Formula	Space group	System	Theory	Volume [Å^3/atom]
ordered CdS0.8Se0.2	R3m, No. 160	-0.8% (10-10) biaxial strain	Stillinger-Weber (force field)	25
Zr3Cu	Pm-3m, No. 221	uniaxially strained by -1% along [111]	PET-OMat-S (machine-learned potential)	20